Calculated properties

With PBEsol (partly with r2SCAN force constants) + T-matrix and Boltzmann transport, we obtain for Pb on C's site in 3C-SiC in F-43m (neutral, 1e20 defects/cm³) (remark: the same calculation in r2SCAN missed its lab check) a mean inverse phonon lifetime at 2 THz from defect-induced force-constant changes alone of 0.14 ns⁻¹, a mean inverse phonon lifetime at 3 THz from defect-induced force-constant changes alone of 0.80 ns⁻¹, a mean inverse phonon lifetime at 4 THz from defect-induced force-constant changes alone of 3.5 ns⁻¹, a mean inverse phonon lifetime at 6 THz from defect-induced force-constant changes alone of 66 ns⁻¹, a mean inverse phonon lifetime at 8 THz from defect-induced force-constant changes alone of 180 ns⁻¹ and a mean inverse phonon lifetime at 12 THz from defect-induced force-constant changes alone of 110 ns⁻¹.